Computed values

Task: estimate the r2SCAN result for SnSi3C2Ge2 (Pmm2, No. 25) (+0.8% biaxial strain in the (001) plane).
Answer: d_max from Si to its first coordination shell 2.309 Å and strain component in the direction normal to (001) -1.001 %